Calculated properties

Crystal	Case	Functional	Result
reactant complex of the gas-phase ligand exchange Si(CH3)3(N(CH3)2) + AlH3 → SiH(CH3)3 + AlH2(N(CH3)2)	singlet	ωB97X-D3(BJ)	Al–N distance (bond formed in the reaction) 2.04 angstrom; Mayer bond order of the Al–N bond formed in the reaction 0.51
an intermediate of the gas-phase ligand exchange Nb((CH3)3CN)(N(CH3)2)3 + AlH3 → NbH((CH3)3CN)(N(CH3)2)2 + AlH2(N(CH3)2)	singlet, with both the old and the new bonds	ωB97X-D3(BJ)	Al–N distance (bond formed in the reaction) 1.92 angstrom; Mayer bond order of the Al–N bond formed in the reaction 0.66
gas-phase reaction Al(CH3CH(CH3)O)(CH3)2 + cyclo[NHSiH2NHSiH2] → Al(cyclo[NSiH2NHSiH2])(CH3)2 + CH3CH(CH3)OH	second reactant: a molecular model of a silazane ring of two Si; surface modeled: silicon nitride	ωB97X-D3(BJ)	distance between the newly bonded Al and N atoms in the first product 1.78 angstrom; Mayer bond order between the newly bonded Al and N atoms in the first product 1.10; Hirshfeld stockholder charge on the first product's aluminum atom 0.61 e; distance between the newly bonded H and O atoms in the second product 0.96 angstrom; MBO(H–O) for the new bond in the second product 0.98
gas-phase reaction Al(CH3CH(CH3)O)(CH3)2 + Si(NH2)(OSiH3)3 → Al(CH3)2(NH2) + Si(OSiH3)3(OCH(CH3)2)	second reactant: a molecular model of an amino group on oxide; surface modeled: silicon oxynitride	ωB97X-D3(BJ)	distance between the newly bonded Al and N atoms in the first product 1.78 angstrom; Mayer bond order between the newly bonded Al and N atoms in the first product 1.20; Hirshfeld stockholder charge on the first product's aluminum atom 0.58 e; distance between the newly bonded Si and O atoms in the second product 1.62 angstrom; MBO(Si–O) for the new bond in the second product 1.22; Hirshfeld charge q(Si) at the reaction site of product 2 0.60 e
intermediate (IM) on the aqueous-phase pathway for Al–N bond breaking by H2SO4 in the Al(OH)2(H2O)-NHAl(OH)2(H2O) cluster model of AlN	3 further explicit waters, etchant at 1 mol/L, its parts already together, a path on which the metal first binds the new group; at this point: with the bond whole and a new group other than water on the metal	B3LYP-D4/C-PCM	Al–N distance to the leaving group 1.973 angstrom
gaseous Al(N(CH3)2)2Cl	-	PBE0-D3(BJ)	center-to-ligand Al-N distance 1.766 angstrom; center-to-ligand Al-Cl distance 2.104 angstrom; IAO partial charge of the central Al atom 1.14 e; central-atom Al net charge from Bader charge analysis 2.42 e
reaction of AlH(CH3)2 with N2H4 to form Al(NH2NH)(CH3)2 and H2 in the gas phase	-	ωB97X-D3(BJ)	distance between the newly bonded Al and N atoms in the first product 1.84 angstrom; Mayer bond order between the newly bonded Al and N atoms in the first product 1.37; Hirshfeld stockholder charge on the first product's aluminum atom 0.52 e; newly formed H–H bond length in the second product 0.76 angstrom; Mayer bond order (MBO) of the H–H bond formed in the second product 1.00
reaction of AlF3 with N2H4 to form Al(NH2NH)F2 and HF in the gas phase	-	ωB97X-D3(BJ)	distance between the newly bonded Al and N atoms in the first product 1.79 angstrom; Mayer bond order between the newly bonded Al and N atoms in the first product 1.49; Hirshfeld stockholder charge on the first product's aluminum atom 0.66 e; distance between the newly bonded H and F atoms in the second product 0.93 angstrom; MBO(H–F) for the new bond in the second product 0.97
the first intermediate in the aqueous cleavage of the Al-N bond of Al(OH)2(H2O)-NHAl(OH)2(H2O) (a cluster model of AlN) by HF2⁻ with NH4⁺	3 further explicit waters, etchant at 1 mol/L, its parts already together, a path on which the metal first binds the new group; at this point: with the bond whole and a new group other than water on the metal	B3LYP-D4/C-PCM	Al–N distance to the leaving group 1.929 angstrom; interatomic distance between Al and F in the new bond 1.810 angstrom; angle between the newly formed bond and the leaving-group bond 93 deg
intermediate in the aqueous cleavage of the Al-N bond of [Al(OH)3-NH2]⁻ (a cluster model of AlN in an alkali) by HF with H3O⁺	3 further explicit waters, etchant at 1 mol/L, its parts already together, a path on which the metal first binds the new group; at this point: with the bond whole and a new group other than water on the metal	B3LYP-D4/C-PCM	Al–N distance to the leaving group 2.055 angstrom; interatomic distance between Al and F in the new bond 1.740 angstrom; angle between the newly formed bond and the leaving-group bond 89 deg
gaseous Al(NMe2)(OH)2	-	PBE0-D3(BJ)	d(Al-N), centre to ligand 1.763 angstrom; d(Al-O), centre to ligand 1.693 angstrom; IAO partial charge of the central Al atom 1.42 e; central-atom Al charge from Bader charge analysis 2.49 e
intermediate of the gas-phase ligand exchange Cu(iPr-amd) + AlH3 → CuH + AlH2(iPr-amd)	singlet, with both the old and the new bonds; iPr-amd: N,N'-diisopropylacetamidinate	ωB97X-D3(BJ)	Al–N distance (bond formed in the reaction) 1.96 angstrom; Mayer bond order of the Al–N bond formed in the reaction 0.68
the product complex of the gas-phase protolysis Al(N(CH3)2)3 + CH3OH → Al(N(CH3)2)2(CH3O) + HN(CH3)2	singlet	ωB97X-D3(BJ)	Al–N distance (bond broken in the reaction) 2.03 angstrom; Al-N Mayer bond order (bond broken by the reaction) 0.57; H–O distance (bond broken in the reaction) 2.79 angstrom; H-O Mayer bond order (bond broken by the reaction) 0.00; Al–O distance (bond formed in the reaction) 1.74 angstrom; Mayer bond order of the Al–O bond formed in the reaction 1.05
transition state in the aqueous cleavage of the Al-N bond of Al(OH)2(H2O)-NHAl(OH)2(H2O) (a cluster model of AlN) by HBr	3 further explicit waters, etchant at 1 mol/L, its parts already together, direct path with no adduct; at this point: Al-Br forms and Al-N breaks	B3LYP-D4/C-PCM	Al–N distance to the leaving group 2.944 angstrom; magnitude of the imaginary wavenumber 106 cm-1; forming Al–Br bond distance 2.421 angstrom; angle between the incoming and leaving groups at the reaction center 179 deg